DFT results

## monoclinic ZrTi<sub>3</sub>Mo<sub>4</sub>Si<sub>8</sub> [No. 5], -2.25% uniaxial strain along [100]
DFT (PBEsol) results
first-shell Mo bond distance (max.): 2.988 Å
⟨ε<sub>⊥</sub>⟩: 0.896 %

## arsenopyrite-type RuSbS, -0.75% uniaxial strain along [010]
DFT (PBEsol) results
lattice constant a: 6.190 Å
b: 6.062 Å
length of lattice vector c: 6.198 Å
density ρ: 7.848 g cm⁻³
mean nearest-neighbour distance: 2.400 Å
shortest Ru nearest-neighbour distance: 2.307 Å
observed: unstrained RuSbS (arsenopyrite type, P21/c): density = 7.76 g/cm³ (298 K, X-ray density)

## monoclinic ordered SnS<sub>1.25</sub>Se<sub>0.75</sub> [No. 8], +1.6% uniaxial strain along [100], other dimensions held
DFT (PBEsol) results
remark: doubtful
m<sub>h</sub>* (harmonic average over directions): 0.588 m₀

## trigonal ordered Ga<sub>0.5</sub>Al<sub>0.5</sub>N [No. 156], -1.5% uniaxial strain along [11-20]
DFT-LDA results
strain energy per atom: 2.487 meV/atom
σ (uniaxial, tension positive): -4.902 GPa

## cubic NiCo<sub>2</sub>Te<sub>4</sub> [No. 227]
r2SCAN meta-GGA results
E<sub>f</sub>: -0.19 eV/atom

## IrCo [P63/mmc], +3.6% biaxial strain in the (0001) plane
DFT (PBE) results
remark: not the ground state
mean atomic volume: 13.6 Å³ per atom

## cubic spinel copper chromite, +1.5% biaxial strain in the (111) plane
DFT (PBE) results
remark: doubtful
N(E) within ~0.4 eV of E<sub>F</sub>: 0.515 states/eV per atom
spin polarization near E<sub>F</sub>: 98.67 %

## silver
AM05 results
remark: doubtful
N(E) within ~0.2 eV of E<sub>F</sub>: 0.264 states/eV per atom